First-principles data

When VReCl6 (space group R3, No. 146) is calculated with r²SCAN with spin-orbit coupling in second variation, the μ_orb of the most magnetic atom (r2SCAN) is -0.042 Bohr magnetons.
When Ta2Fe3Co (space group P63/mmc) is calculated with r²SCAN with spin-orbit coupling in second variation, the μ_orb of the most magnetic atom (r2SCAN) is 0.046 Bohr magnetons.
We ran r²SCAN with spin-orbit coupling in second variation on RbCrF4 (space group P4/mmm, No. 123) and found that its μ_orb of the most magnetic atom (r2SCAN) is -0.029 Bohr magnetons.
When CrWF6 (space group P312) is calculated with r²SCAN with spin-orbit coupling in second variation, the μ_orb of the most magnetic atom (r2SCAN) is -0.015 Bohr magnetons.